First-principles data

Calculations on CeCr4Mn3O12 (space group Im-3) with r²SCAN (remark: not the ground state) yield a near-Fermi-level density of states (DOS, window half-width ≈ 0.4 eV) of 0.254 states/eV per atom, a spin polarisation in the vicinity of the Fermi level of 76.71 % and a maximum spin magnetic moment on a single atom of 3.863 Bohr magnetons. With GGA-PBEsol, we obtain for the neutral V_Sc defect (site 1 of 2) in MgSc4Cu5 (space group P4/mmm) (40-atom simulation cell, with respect to the elemental phases) (remark: doubtful) a ΔEf of 2.43 eV. With optB88-vdW, we obtain for the neutral V_N defect (next to 3 Hf and 3 Zr) in Hf6ZrC3N4 (space group C2/m) (42-atom simulation cell, with respect to the elemental phases) (remark: doubtful: it includes the strain energy of another functional's geometry) a ΔEf of 3.94 eV. Calculations on the neutral Au_Zr defect in MgZrAu6 (space group C2/m) (32-atom simulation cell, with respect to the elemental phases) with PET-OMAD-S (machine-learned potential) yield a ΔEf of 2.17 eV. With r2SCAN+rVV10, we obtain for Mn4Fe2Pd2CoNi3 (space group I4mm) a magnetic moment per atom of 2.22 μB/atom. With GGA-PBEsol, we obtain for the B_C defect in SnSi4CGe4 (space group I-4m2) (1-in-5 replacement) a substitutional energy of -1.24 eV. Calculations on the Sc_Sn defect in Cu3Au-type Pt3Sn (1-in-8 replacement) with r²SCAN yield a substitutional energy of -3.01 eV. With r²SCAN, we obtain for the (110) Mg3La4Sc surface (space group P4/mmm) (thickness t = 8.2 Å) (remark: doubtful: the cells may differ in a second way, such as a distortion that only some of them made, so their differences needn't come from the stated change) a WF of 3.14 eV. With HLE17, we obtain for BaIrP (space group Cmce) a near-Fermi-level density of states (DOS, window half-width ≈ 0.4 eV) of 0.591 states/eV per atom. With DFT-LDA, we obtain for AlB3N2P2 (space group Cm) a theoretical lowest direct bandgap of 1.947 eV. With HSE, we obtain for the (010) UCdO4 surface (space group Cmmm) (thickness t = 7.1 Å) an EA of 4.01 eV. With r²SCAN, we obtain for the Sn_Mg defect (6-fold site) in Mg2Mo3O8 (space group P63mc) (1-in-4 replacement) (remark: doubtful: a label or description may not fit the structure that was computed) an a-axis lattice constant of 5.763 angstrom, a lattice parameter c of 10.45 angstrom, a mean dopant-site bond length (CN = 6) of 2.091 angstrom and a relative variation of the volume per atom of 1.439 %. Calculations on the Pb_Sb defect (site 2 of 3) in ScSb3Se3Te3 (space group Cm) (1-in-9 replacement) with DFT-LDA (remark: doubtful) yield a M_tot per cell of 0.000 Bohr magnetons and a maximum spin magnetic moment on a single atom of 0.000 Bohr magnetons. Calculations on Bi2Te3-type In2Te3 with r2SCAN+rVV10 yield an a-axis lattice constant of 4.269 angstrom and a lattice parameter c of 29.28 angstrom. Measurements on it find a = 4.27, c = 29.65 Å (tetradymite type, high-pressure phase). With BLYP, we obtain for Ir substituting for Cu in La2CuO4 (space group Cmce) (1 in 4) a near-Fermi-level density of states (DOS, window half-width ≈ 0.4 eV) of 0.141 states/eV per atom. Calculations on the neutral V_C defect (next to 2 Si and 2 Ti) in TiSiC2 (space group P-4m2) (32-atom simulation cell, with respect to the elemental phases) with MACE-MPA-0 (machine-learned potential) yield a ΔEf of 0.76 eV. With HSE, we obtain for InGa3AlP5 (space group Imm2) a theoretical E_gap of 2.11 eV. With HSE, we obtain for the (010) surface of TeO2 (space group Ima2) (13.1 Å film) an EA of 3.82 eV. With GGA-PBEsol, we obtain for the (11-20) BaCo2F6 surface (space group P-31m) (thickness t = 8.0 Å) an ionization energy of 4.75 eV. With GGA-PBEsol, we obtain for NaSr2Pb2B3N6 (space group Fmmm) (remark: doubtful: the cell and its end members may not have kept one structure) an energy of mixing ΔE_mix (reference states: NaSr4B3N6 and NaPb4B3N6, both in space group Im-3m) of -10.68 meV atom⁻¹. With GGA-PBEsol, we obtain for La4SbSe2S (space group Imma) a frequency of the lowest Γ-point optical mode (negative values denote imaginary frequencies) of 63.34 cm^-1. Calculations on the Hg_In defect in PtIn2 (space group Fm-3m) (1-in-16 replacement) with DFT-LDA yield a near-Fermi-level density of states (DOS, window half-width ≈ 0.4 eV) of 0.412 states/eV per atom. With TM, we obtain for MgZrRh (space group P4/nmm) a near-Fermi-level density of states (DOS, window half-width ≈ 0.4 eV) of 0.622 states/eV per atom. With r²SCAN, we obtain for the (11-20) Zr2S3 surface (space group R-3) (thickness t = 12.3 Å) a near-Fermi-level density of states (DOS, window half-width ≈ 0.2 eV) of 0.364 states/eV per atom.